First-principles data

At the PBEsol+DMFT level, Na substituting for La in rhombohedral perovskite CuLaO3 (substituted fraction x = 1/8) shows a max. long-lived d moment (PM state) of 0.052 Bohr magnetons and a max. instantaneous d moment of 0.933 Bohr magnetons.
At the PBEsol+DMFT level, a substitutional Sb dopant in palladium (Pd) (substituted fraction x = 1/27) shows a max. long-lived d moment (PM state) of 0.139 Bohr magnetons and a max. instantaneous d moment of 0.736 Bohr magnetons.
At the PBEsol+DMFT level, Cd substituting for Pd (site 3 of 3) in FePd3 (C2/m) (1 in 24) shows a max. long-lived d moment (PM state) of 3.016 Bohr magnetons and a max. instantaneous d moment of 3.119 Bohr magnetons.
According to PBEsol+DMFT, Co2Ir2Ru (R-3m) has a max. long-lived d moment (PM state) of 0.642 Bohr magnetons, a max. instantaneous d moment of 1.617 Bohr magnetons and a mass enhancement factor of 1.686.
According to PBEsol+DMFT, the (111) surface of L12 Mn3Sb (Pm-3m) (6.5 Å film) has a max. long-lived d moment (PM state) of 3.497 Bohr magnetons and a max. instantaneous d moment of 3.646 Bohr magnetons.
According to PBEsol+DMFT, the (100) face of FeMnBaAs2 (I-4m2) (slab thickness = 3.9 Å) has a max. long-lived d moment (PM state) of 3.759 Bohr magnetons and a max. instantaneous d moment of 3.872 Bohr magnetons.
According to PBEsol+DMFT, Zr6CoSe2 (P31m) has a max. long-lived d moment (PM state) of 0.119 Bohr magnetons and a max. instantaneous d moment of 1.454 Bohr magnetons.
According to PBEsol+DMFT, the (110) surface of TaMn2Si (Fm-3m) (4.1 Å film) has a max. long-lived d moment (PM state) of 1.232 Bohr magnetons, a max. instantaneous d moment of 2.268 Bohr magnetons and a mass enhancement factor of 2.648.
At the PBEsol+DMFT level, a neutral Si-on-Co antisite in Hf3Co2Ni4Si6 (C2/m) (45-atom cell) shows a max. long-lived d moment (PM state) of 0.352 Bohr magnetons and a max. instantaneous d moment of 1.375 Bohr magnetons.
At the PBEsol+DMFT level, Sc6Ru5Ge (Immm) shows a max. long-lived d moment (PM state) of 0.043 Bohr magnetons, a max. instantaneous d moment of 1.435 Bohr magnetons and a mass enhancement factor of 1.066.
At the PBEsol+DMFT level, the (110) surface of CrRu5Al4 (P4/mmm) (4.2 Å film) shows a max. long-lived d moment (PM state) of 2.039 Bohr magnetons and a max. instantaneous d moment of 2.802 Bohr magnetons.
At the PBEsol+DMFT level, Fe substituting for Mo (next to 8 Mo) in Mo3W (Fm-3m) (substituted fraction x = 1/24) shows a max. long-lived d moment (PM state) of 2.226 Bohr magnetons and a max. instantaneous d moment of 2.589 Bohr magnetons.